- ScGaO3 (P63/mmc, #194), +2% uniaxial strain along [0001]: PBEsol energy relative to the unstrained cell 2.440 meV/atom, uniaxial stress, positive in tension 3.812 GPa
- Ge2N2O (Cmc21, #36), +1% biaxial strain in the (100) plane: PET-MAD-S 1.6 (machine-learned potential) energy relative to the unstrained cell 1.545 meV/atom, mean in-plane stress, positive in tension 1.841 GPa
- 10H-ZnS (P63mc), -3% uniaxial strain along [1-100]: PET-MAD-S 1.6 (machine-learned potential) energy relative to the unstrained cell 5.193 meV/atom, uniaxial stress, positive in tension -2.776 GPa
- lead(II) oxalate (P-1, #2), +1% biaxial strain in the (001) plane: rev-vdW-DF2 energy relative to the unstrained cell 0.269 meV/atom, mean in-plane stress, positive in tension 0.508 GPa